Simulation summary

According to PBEsol, Ta2NbSi6 [#21] (+2.4% equibiaxial strain in (001), other strain components zero) has a density of electronic states g(E) within roughly 0.2 eV on either side of the Fermi level of 0.361 states/eV per atom.

At the vdW-DF-cx level, AlCu [#123] ((001) in-plane biaxial strain of +1.5%) (remark: without LO-TO splitting) shows an ω_max(Γ) of 276 cm-1.